{"compound": "rhombohedral Hf₃Au₂C₂", "space_group": "R3̄m", "method": "r2SCAN", "ρ [g/cm3]": 14.43, "cohesive energy of the solid [eV atom⁻¹]": 6.73, "N(EF) [per eV per atom]": 0.26}
{"compound": "monoclinic CrTe₁₆S₇O₅₆", "space_group": "Pm", "method": "r²SCAN+rVV10", "ρ [g/cm3]": 4.67, "formation energy ΔEcp relative to the most competing phases [meV per atom]": 12, "cohesive energy of the solid [eV atom⁻¹]": 4.07}